{"formula": "monoclinic hafnium oxide", "sg": "P21/c", "case": "Lu–Y defect pair (Lu_Hf–Y_Hf), charge -1, spin 1/2, about C1 symmetry, nucleus: Hf with 7 O at 2.05 to 2.21 Å, 2.1 Å from the atom with the most spin", "xc": "HSE06", "remark": "this charge is never the stable one; the isotropic part lacks core polarization", "smallest-magnitude principal value of the ¹⁷⁷Hf hyperfine tensor [MHz]": -19.8, "principal component of A(¹⁷⁷Hf) with the second-largest magnitude [MHz]": -21.0, "principal component of A(¹⁷⁷Hf) with the largest absolute value [MHz]": -22.9}